HSE06 hybrid DFT gives interstitial O near the interface of Al2O3 on As-terminated In0.5Ga0.5As(001) (0.4 Å into the In0.5Ga0.5As from interface 1, the upper As-terminated (001) face of In0.5Ga0.5As against Al2O3, bonded to 3 Al at charge 0, bonded to 3 Al at charge -2) (remark: one site in one model; the defect moves or rebonds away from this site) a M_tot (spin) for charge state 0 of 0.00 μB, a d(O–Al), shortest bond of the O atom, q = 0 of 1.748 Å and a Q(O) from IAO analysis, charge state 0 of -0.91 e. rev-vdW-DF2 predicts that Al(C₂H₅)₃ on Al/Ni-terminated NiAl(110) + 0.6 iPr-amd/nm² precoverage (1.64 nm² cell, iPr-amd: N,N'-diisopropylacetamidinate) (remark: this method missed its lab check on clean surfaces; the clean surface's cell may differ in width) has a weakening of adsorption relative to the clean surface (positive if weaker) of -0.12 eV. r2SCAN meta-GGA predicts that an extra Na atom in amorphous W36Si14N50 (relaxed from the largest voids, mean over sites) (remark: a learned potential made the glass) has a Bader partial charge of sodium at rest, not at the saddle point of 0.86 e, a Bader atomic volume of Na in the relaxed resting position of 8.0 Å3, a magnetic moment on Na at its relaxed site of 0 μB and a d_min(Na–X) at rest, X = any neighbouring atom of 2.26 Å. r2SCAN meta-GGA gives a Zn atom (bonded to 4 O; 3.56 Å from the defect) at an O vacancy (charge +2; the missing O was bonded to 1 In and 3 Zn; nearest metals Zn at 1.9 Å, Zn at 2.3 Å, In at 2.3 Å, Zn at 2.6 Å and Zn at 2.9 Å) in amorphous InZnO_x (In/Zn = 1/2) (remark: not checked against measurements; a learned potential made the glass; without the cell's charged background, about 0.2 eV higher per unit of positive charge; with the core hole its sign may differ) an initial-state Zn 1s binding energy relative to the average for zinc in the defect-free film of -0.01 eV and an initial-state chemical shift of the Zn 1s XPS binding energy from the same atom's defect-free value of 0.19 eV. HSE06 (partly with r2SCAN force constants) + T-matrix and Boltzmann transport predicts that Zr on the In site (Zr_{In}) in wurtzite indium nitride (direction-averaged, defect charge +1, carrier-phonon scattering not included) (remark: the same calculation in r2SCAN missed its lab check on dopants that give free carriers; the defect's scattering is probably a little low) has a phononic thermal conductivity at 300 K with 1 × 10¹⁷ defects per cubic centimeter of 132 W m-1 K-1, a lattice thermal conductivity κL (300 K, 1e18 defects/cm³) of 131 W m-1 K-1, a kL (300 K, defect conc. 1e19 cm⁻³) of 123 W m-1 K-1, a lattice contribution to the thermal conductivity at 300 K with 1 × 10²⁰ defects per cm³ of 91.8 W m-1 K-1 and a lattice thermal conductivity (LTC) with 1 × 10^21 defects/cm^3 at T = 300 K of 47.1 W m-1 K-1. HSE06 hybrid DFT predicts that Tc on the Si site (Tc_{Si}) in 4H-silicon carbide (4H polytype, charge 0, spin 1/2, on the quasi-cubic site of Si, about C1 symmetry, nucleus: Tc with 4 C at 1.97 to 2.04 Å, part of the defect and with the most spin) (remark: transition-metal guests' couplings missed their lab check; the orbital term is left out, and may be large) has an isotropic ⁹⁹Tc hyperfine coupling a of -236 MHz and a technetium-99 anisotropic hyperfine coupling b (A∥ = a + 2b) of 108 MHz. rev-vdW-DF2//r2SCAN+rVV10 gives Ru(EtCp)2 adsorbed on aminated monoclinic HfO2(001), with 3.8 bridging NH2 and 3.8 bridging OH per nm² (molecular adsorption, coverage 0.95 nm⁻²) (remark: not checked against measurements; the surface is metastable, as it has a lower form) an adsorption energy (negative if bound) of -0.78 eV. harmonic transition-state theory on RPBE//rev-vdW-DF2 predicts that the reaction Ru(EtCp)2* → Ru(cyclo[C(CH2CH3)CCHCHCH])(EtCp)* + H* on Ru(10-15) precovered with 5.9 CO per nm² (1.69 nm² cell) (remark: the barrier may be too low, as DFT didn't follow the whole path; any barrier to entering the layer is left out; may be too fast, as any rise to the separated fragments isn't counted) has a log₁₀ of the reaction probability per gas-surface collision at 300 °C, without blocking by the layer of -13.3.